DFT results

BaAgCuS2 in Cmme
functional: r²SCAN
Vzz(Ag): 1.48 ×10²¹ V/m²
Ag-site field-gradient asymmetry parameter: 0.78
Vzz(Ba): 4.59 ×10²¹ V/m²
Ba-site field-gradient asymmetry parameter: 0.14
magnitude of the Ba quadrupole coupling constant: 26.2 MHz
frequency of the uppermost Ba NQR line: 13.1 MHz

Mn5C2 in C2/c
functional: r²SCAN
Vzz(C): -0.82 ×10²¹ V/m²
C-site field-gradient asymmetry parameter: 0.90

WMo₂Se₂S₄ in P6̄m2
functional: r2SCAN+rVV10
Vzz(Se): -6.94 ×10²¹ V/m²
Se-site field-gradient asymmetry parameter: 0.00

intermetallic Co₄Rh₅ in I4/mmm
functional: r²SCAN
Vzz(Co): 0.44 ×10²¹ V/m²
Co-site field-gradient asymmetry parameter: 0.51
magnitude of the Co quadrupole coupling constant: 4.43 MHz
frequency of the uppermost Co NQR line: 0.924 MHz